At the GGA-PBEsol level, cubic CaNbO$_3$ shows an ω$_{max}$(Γ) of the simulation cell of 660.0 cm-1, a polycrystalline Poisson's ratio ν (Hill average) of 0.338, a speed of sound (longitudinal, polycrystalline) of 7.745 km/s, a shear sound speed (polycrystalline) of 3.830 km/s and an elastic Debye temperature θ$_D$ of 549.7 K.
According to GGA-PBEsol, orthorhombic Mo$_2$SiP (Pmc2$_1$) (superlattice with 1/1 periodicity) has an ω$_{max}$(Γ) of the simulation cell of 418.1 cm-1.